Simulation summary

- zincblende AlAs, titanium atom occupying an aluminum lattice site (Ti(Al)), μ_tot(q = +1) = 0 μB, μ_tot(q = 0) = 1 μB: HSE06 ΔQ in the one-dimensional configuration coordinate diagram (+1/0) 1.39 amu^½ Å, peak atomic displacement for the +1/0 charge-state pair 0.06 Å
- α-cristobalite SiO2(101) surface with 4.9 single silanols/nm², etch step (*CH2)SiF3 + H2O(g) → *CH3 + SiF3(OH)(g) (H2O breaking the last Si-C back bond), 1.63 nm² supercell: HSE06-D3(BJ)//r²SCAN+rVV10 with a CCSD(T) cluster correction (remark: r2SCAN+rVV10 missed its lab check on barriers) activation energy from the adsorbed state 2.26 eV, saddle-point energy relative to the separated-reactant asymptote 1.70 eV, reverse barrier height measured from the adsorbed product state 3.05 eV
- Re (P6_3/mmc, No. 194), freestanding (10-11) thin film (t = 0.42 nm), slab of 4 atomic layers cleaved to leave Re 0.35 Å above the underlying plane on each face: r2SCAN (remark: this method missed its lab check on elements' work functions) work function 4.83 eV
- hydroxylated bixbyite In2O3(111) surface with 3.4 bridging OH groups per nm², surface O atom (bonded to H and In, and to Zn of the adsorbate; 0.8 Å above the adsorbate-free surface's top heavy atom) beside the adsorbed product of the step O-ZnEt* + H2O → O-Zn(OH)* + C2H6 (earlier: ZnEt2 binds at O-H and loses Et as C2H6), surface concentration Γ = 0.56 nm⁻²: r²SCAN on r²SCAN+rVV10 geometries (remark: the product may have lower forms) ground-state Bader charge of O -1.27 e, Bader charge of O with the core hole (hole charge included) -0.80 e
- O vacancy capturing one H in amorphous In-Ge-O (In:Ge = 5:1): HISS (remark: a learned potential made the glass; not checked against measurements; leaves out levels buried in the valence band; some of its traps are shallow in r2SCAN, and may ionise in a larger cell) standard deviation across sites of the occupied Kohn–Sham defect state energy, in the -1 charge state 0.46 eV
- Hf0.5Zr0.5O2 (orthorhombic, Pca21, polar) with 6.25% of the anions replaced by Se, unstressed, one Hf16Zr16O60Se4 SQS, uniform polarization inversion, SA-type oxygen displacement across the cation planes, Pbcm structure on the path: HSE06 on r²SCAN+rVV10 geometries (remark: not checked against measurements) energy barrier to polarisation reversal, ΔE_b 68.0 meV per formula unit
- OsAl (Pm-3m), Br trapped at a vacancy of Al, Br next to 8 Os and 6 Al: r2SCAN (remark: not checked against measurements; the small cell strains the interstitial, raising its energy; the lone vacancy reconstructs, with one Os atom moved from its own site to a site of Al) vacancy trapping energy of interstitial bromine neglecting zero-point energy (positive when trapping is favorable) 5.90 eV, interstitial Br–vacancy binding energy including zero-point energy (positive = attractive) 5.93 eV
- the gas-phase ion-pair formation e⁻ + BCl(NMe2) → BCl⁻ + NMe2⁺ (rearranged) + e⁻: r²SCAN-D4//ωB97X-D3(BJ) (remark: not checked against measurements) thermochemical onset at 0 K 9.66 eV
- Al3 Pt2 (P-3m1, No. 164), free-standing [10-10] NW (diameter 0.75 nm), 20 atoms/cell, cell formula Al12Pt8: RPBE on rescaled r²SCAN geometries (remark: partly reconstructed from the ideal cut; a lower structure may have been missed) smeared DOS at E_F (Fermi level inside the gap) 0.289 states/(eV atom)
- wurtzite-type AlN with indium substituted on 16.7% and lanthanum on 16.7% of the cation sites, stress-free, Al32In8La8N48 SQS supercell, one configuration, monodomain: HSE06 (remark: not checked against measurements) elastic constant C11 259 GPa, elastic constant C12 121 GPa, elastic constant C13 99 GPa, elastic constant C33 285 GPa, elastic constant C44 72 GPa
- isolated slab with 6 metal-atom layers built from bulk ferroelectric Pca21 ZrO2 in the (111) orientation, 1×2 slab, polar direction c, coverage of 2 OH⁻ (positive face) and 2 H⁺ (negative face) per 92 Å² cell, 1 substitutional Si per cell on the Zr sublattice in the positive face's first cation plane: PBEsol on r²SCAN+rVV10 geometries (remark: not checked against measurements; includes a lasting rearrangement of the host) dissolution energy of SiO2 (α-cristobalite) with formation of monoclinic ZrO2 0.251 eV per Si
- amorphous mixed oxide of indium, gallium and zinc in the atomic proportions 2:3:1, O atom (bonded to 1 In and 2 Ga; 2.73 Å from the defect) at interstitial H (charge +1; as a hydroxyl; nearest metals Ga at 2.5 Å, In at 2.6 Å, Ga at 2.7 Å, In at 2.9 Å and Ga at 2.9 Å): LAK on r²SCAN geometries (remark: such values missed their lab check; a learned potential made the glass) ¹⁷O QCC (C_Q) 5.17 MHz